DFT results

AlF₃ in the amorphous phase, ligand transfer F* + Al(CH3)3 → CH3* + AlF(CH3)2, which hands CH3 to a top Al atom (originally bonded to 5 F), lateral cell area of 1.39 nm² by RPBE//r2SCAN+rVV10 (remark: not checked against measurements; one site of one small amorphous model) => energy of the most strongly bound state found relative to the separated reactants -1.38 eV, reaction energy from the strongest-bound state located to the separated products 1.13 eV